Simulation summary

crystal  symmetry  case  method  remark  result
β-Si3N4  P63/m  Si on N's site next to a vacancy of N, in its lowest form at each charge  HSE06  the supercell may bias an open shell's anisotropy; not checked against measurements  change in charged-state formation energy at E$_F$ = VBM, q = +1, hydrostatic ΔV/V = -1.5% 242 meV; change in charged-state formation energy at E$_F$ = VBM, q = +1, hydrostatic ΔV/V = +1.5% -253 meV; strain-induced shift in formation energy under -2% in-plane biaxial strain on (001), q = +1, E$_F$ = E$_{VBM}$ 746 meV; strain-induced shift in formation energy under +2% in-plane biaxial strain on (001), q = +1, E$_F$ = E$_{VBM}$ -880 meV; strain-induced shift in formation energy for the lowest-energy defect orientation, uniaxial stress along [100], -1% strain, q = +1, E$_F$ = E$_{VBM}$ 82 meV; strain-induced shift in formation energy for the lowest-energy defect orientation, uniaxial stress along [100], +1% strain, q = +1, E$_F$ = E$_{VBM}$ -181 meV
restructured surface of fluorine-containing amorphous SiO$_2$ following uptake of 4.1 HF per nm²  -  removal of one surface atom as SiF4(g), A = 1.45 nm² per surface cell  HSE06//r2SCAN+rVV10  not checked against measurements; a rebuilt layer, which a real surface needn't reach; an upper bound; one patch of a glass that a learned potential made  removal energy of the most easily removed site found, with surface species providing any ligands 0.60 eV
amorphous In-Ga-O (In:Ga = 2:1) containing one interstitial H$_2$ molecule  -  -  HSE06  a learned potential made the glass; not checked against measurements  site-to-site standard deviation of the lowest barrier for splitting H$_2$ into one metal-bonded hydrogen and a hydroxyl group in a single hop (sites beside voids, charge 0) 0.25 eV; scatter (one standard deviation) among sites beside voids of the barrier for the easiest single jump of H$_2$ to another position in charge state 0 0.37 eV
polar orthorhombic (Pca21) ZrO2 with In on 6.25% of the cation sites and Nb on 6.25% of the cation sites  -  stress-free, one quasi-random Zr28In2Nb2O64 cell, uniform polarization reversal through the tetragonal structure  r2SCAN  not checked against measurements  polarisation switching barrier 35.3 meV per formula unit; end-point energy difference of the switching path (final minus initial) at fixed dopant arrangement -0.8 meV per formula unit; P$_s$ along c (ΔP/2) 51.2 μC cm⁻²
HfZrO4  Pc  vacancy of O next to a vacancy of O, polar orthorhombic phase, Hf and Zr in alternate (001) planes, charge -1, spin 1/2, on the O site with 2 Hf and 2 Zr at a mean 2.19 Å and the O site with 2 Hf and 2 Zr at a mean 2.19 Å, about C1 symmetry, nucleus: Zr with 5 O at 2.12 to 2.28 Å, with the most spin  PBEsol on HSE06 geometries  not checked against measurements; this charge is never the stable one  quadrupole interaction constant eQV_zz/h for zirconium-91 -25.5 MHz
amorphous In-Ga oxide (In:Ga = 1:1)  -  O atom (bonded to 3 In and 1 Ga; 3.58 Å from the defect) at an O vacancy (charge 0; the missing O was bonded to 4 In; nearest metals In at 1.7 Å, In at 2.1 Å, In at 2.5 Å, In at 2.6 Å and Ga at 3.8 Å)  r2SCAN  such values missed their lab check; a learned potential made the glass; includes a lasting rearrangement of the glass  ¹⁷O QCC (C_Q) 1.38 MHz; quadrupolar asymmetry parameter η$_Q$ 0.45
reduced-density amorphous InGaZnO$_4$ (ρ = 5.53 g cm⁻³)  -  O atom (bonded to 1 Ga and 2 Zn; 3.41 Å from the defect) at an O vacancy (charge +2; the missing O was bonded to 2 Ga and 2 Zn; nearest metals Zn at 2.1 Å, Ga at 2.3 Å, Ga at 2.4 Å, Zn at 2.4 Å and Ga at 2.9 Å)  HSE06 on r2SCAN geometries  such values missed their lab check; a learned potential made the glass  ¹⁷O QCC (C_Q) 3.55 MHz
OH⁻ attack on SiCl(OH)$_2$-Cl in water leading to Si–Cl cleavage  -  explicit solvation by 3 extra waters, 1 molar etchant, direct channel, not via an adduct  PBE0-D3(BJ)/SMD//B3LYP-D4  this method missed its lab check; the change with temperature is unreliable  log10 of the pseudo-first-order Eyring rate constant per bond in s⁻¹ at 80 °C and 1 mol/L etchant 4.7